DFT results

Task: estimate the r2SCAN+rVV10 with HSE06 band edges result for the cubic CsPbBr3(110)/AlInN2(100) [wurtzite (11-20)] interface (remark: this method missed its lab check).
Answer: conduction offset (film less substrate) -0.28 eV

Task: estimate the r2SCAN+rVV10 with HSE06 band edges result for the GeSb2Te4(0001)/tetragonal HfO2(101) interface (remark: this method missed its lab check).
Answer: conduction offset (film less substrate) -2.46 eV

Task: estimate the r2SCAN+rVV10 with HSE06 band edges result for the AgAlTe2(110)/PbSe(110) interface (remark: this method missed its lab check).
Answer: conduction offset (film less substrate) 1.58 eV

Task: estimate the r2SCAN+rVV10 with HSE06 band edges result for the ferroelectric orthorhombic ZrO2(100)/GeSb2Te4(0001) interface (remark: this method missed its lab check).
Answer: conduction offset (film less substrate) 2.20 eV

Q: What does r2SCAN+rVV10 with HSE06 band edges give for the NaYS2(10-14)/PbF2(110) interface (remark: this method missed its lab check)?
A: The conduction offset (film less substrate) is 0.14 eV.

Task: estimate the r2SCAN+rVV10 with HSE06 band edges result for the PbCl2(001)/La2SiO5(100) interface (remark: this method missed its lab check).
Answer: conduction offset (film less substrate) -1.99 eV

Task: estimate the r2SCAN+rVV10 with HSE06 band edges result for the Ag5SbS4(110)/GeSb2Te4(0001) interface (remark: this method missed its lab check).
Answer: conduction offset (film less substrate) -0.02 eV

Task: estimate the r2SCAN+rVV10 with HSE06 band edges result for the HfO2(010) [Pbca]/BiOF(001) interface (remark: this method missed its lab check).
Answer: conduction offset (film less substrate) 1.34 eV

Task: estimate the r2SCAN+rVV10 with HSE06 band edges result for the GeSb2Te4(0001)/CaF2(111) interface (remark: this method missed its lab check).
Answer: conduction offset (film less substrate) -4.27 eV

Q: What does r2SCAN+rVV10 with HSE06 band edges give for the Mg4Nb2O9(0001)/GeSb2Te4(0001) interface (remark: this method missed its lab check)?
A: The conduction offset (film less substrate) is 4.16 eV.

Q: What does r2SCAN+rVV10 with HSE06 band edges give for the Cu3VS4(100)/Bi2SiO5(100) interface (remark: this method missed its lab check)?
A: The conduction offset (film less substrate) is 0.16 eV.

Q: What does r2SCAN+rVV10 with HSE06 band edges give for Fm-3m Li2O(111) on I4/mmm Bi2O2Se(112)?
A: The conduction offset (film less substrate) is 4.94 eV.

Q: What does r2SCAN+rVV10 with dielectric-dependent hybrid r2SCAN band edges give for the MgSiAs2(001)/MgGeAs2(001) interface, coincidence cell 2 (remark: not checked against measurements)?
A: The conduction offset (film less substrate) is 0.09 eV.

Q: What does DFT-HSE06 give for the AgAlS2(101)/ZnSiAs2(101) interface (remark: this method missed its lab check)?
A: The conduction offset (film less substrate) is 0.48 eV.

Task: estimate the r2SCAN+rVV10 with HSE06 band edges result for the Ca4P2O(001)/PbS(100) interface (remark: this method missed its lab check).
Answer: conduction offset (film less substrate) 0.99 eV

Q: What does r2SCAN+rVV10 with HSE06 band edges give for the PbS(111)/La2O2S(0001) interface (remark: this method missed its lab check)?
A: The conduction offset (film less substrate) is -2.06 eV.

Task: estimate the r2SCAN+rVV10 with HSE06 band edges result for P21/m Bi2In4S9(001) on P-4m2 Ga2AsP(100) [zincblende (110)] (remark: this method missed its lab check).
Answer: conduction offset (film less substrate) -0.57 eV

Q: What does r2SCAN+rVV10 with HSE06 band edges give for the In2S3(001)/CsPbCl3(100) interface (remark: this method missed its lab check)?
A: The conduction offset (film less substrate) is -0.36 eV.

Task: estimate the r2SCAN+rVV10 with HSE06 band edges result for the Bi2Te2S(0001)/Cu2HgSiS4(010) interface (remark: this method missed its lab check).
Answer: conduction offset (film less substrate) -1.00 eV

Task: estimate the r2SCAN+rVV10 with HSE06 band edges result for P-42m AgIn5Se8(001) on I4mm Pb2ZrTiO6(110) [perovskite (100)] (remark: this method missed its lab check).
Answer: conduction offset (film less substrate) -2.28 eV

Q: What does r2SCAN+rVV10 with HSE06 band edges give for Cmcm TlI(010) on P63/mmc BaAgP(0001) (remark: this method missed its lab check)?
A: The conduction offset (film less substrate) is -0.76 eV.

Q: What does r2SCAN+rVV10 with HSE06 band edges give for Fd-3m Gd2Ti2O7(110) on Fd-3m Bi2Sn2O7(110) (remark: 4f levels left out; this method missed its lab check)?
A: The conduction offset (film less substrate) is 0.67 eV.

Task: estimate the r2SCAN+rVV10 with HSE06 band edges result for the GdVO4(110)/PbSe(100) interface (remark: 4f levels left out; this method missed its lab check).
Answer: conduction offset (film less substrate) 0.21 eV

Task: estimate the r2SCAN+rVV10 with HSE06 band edges result for the RbO(001)/PdSe2(001) interface.
Answer: conduction offset (film less substrate) 2.42 eV

Q: What does r2SCAN+rVV10 with HSE06 band edges give for the ZnSnAs2(100)/GaSb(100) interface, coincidence cell 2 (remark: not checked against measurements)?
A: The conduction offset (film less substrate) is -0.34 eV.

Q: What does r2SCAN+rVV10 with HSE06 band edges give for the GeSb2Te4(0001)/SrSiO3(10-1) interface (remark: this method missed its lab check)?
A: The conduction offset (film less substrate) is -2.79 eV.

Task: estimate the r2SCAN+rVV10 with HSE06 band edges result for the MgSiAs2(001)/GaAs(100) interface, coincidence cell 2 (remark: not checked against measurements).
Answer: conduction offset (film less substrate) 0.08 eV

Q: What does r2SCAN+rVV10 with HSE06 band edges give for the YCuO2(10-10)/Bi2O2Se(101) interface?
A: The conduction offset (film less substrate) is 2.51 eV.

Q: What does r2SCAN+rVV10 with HSE06 band edges give for the rhombohedral MoS2(0001)/TlBr(110) interface (remark: this method missed its lab check)?
A: The conduction offset (film less substrate) is -0.39 eV.

Q: What does r2SCAN+rVV10 with HSE06 band edges give for the CuAlS2(101)/ZnGeP2(101) interface, coincidence cell 2 (remark: this method missed its lab check)?
A: The conduction offset (film less substrate) is 0.43 eV.

Q: What does r2SCAN+rVV10 with HSE06 band edges give for F-43m BeS(100) on Pnma BiF3(010) (remark: this method missed its lab check)?
A: The conduction offset (film less substrate) is 1.34 eV.

Q: What does r2SCAN+rVV10 with HSE06 band edges give for the Bi2O2Se(101)/SnSe2(0001) interface (remark: this method missed its lab check)?
A: The conduction offset (film less substrate) is 0.34 eV.